DFT results

Formula; Case; Theory; Remark; Result
Al in place of Hf at the 180° domain wall on (010) in polar orthorhombic (Pca21) HfO2; with the tetragonal pattern kept and the polar layers in register, at -2% biaxial strain across the polar axis, charge -1, defect at (0, 0, 0) of the non-polar parent's cell, one defect per 52 Å² of wall; HSE06 on r2SCAN+rVV10 geometries; "not checked against measurements; the wall slides freely from some places; the wall is held partway through a step, so it depends on the defects' spacing; uncorrected for its images' field, which can attract the wall"; defect binding energy at the domain wall, where positive values favor binding 0.267 eV
Fe_Ti–V_O at the 180° (110) DW in t-PbTiO₃; a and b fixed to SrTiO₃, charge state +1, defect sites at (0.5, 0.5, 0.5) and (0.5, 0.5, 0) in the non-polar parent cell, 91 Å² of wall per defect; HSE06 on r2SCAN+rVV10 geometries; "not checked against measurements; the wall slides freely from some places; uncorrected for its images' field, which can attract the wall"; defect binding energy at the domain wall, where positive values favor binding 0.201 eV
W in place of Ti at the head-to-tail 90° domain wall on (101) in tetragonal PbTiO3; charge +2, defect at (0.5, 0.5, 0.5) of the non-polar parent's cell, one defect per 89 Å² of wall; LDA on r2SCAN+rVV10 geometries; "not checked against measurements; the periodic cell distorts the wall's potential step; uncorrected for its images' field, which can attract the wall"; "defect binding energy at the domain wall, where positive values favor binding 0.087 eV; magnitude of the defect energy difference between the two domains 0.005 eV"